Computed values

Na3KC4N4 (Fmm2, #42) was studied in DFT-r2SCAN (remark: doubtful: the cell and its end members may not have kept one structure), where its energy of mixing from NaCN and KCN in the Pmmn structure equals 9.313 meV/atom.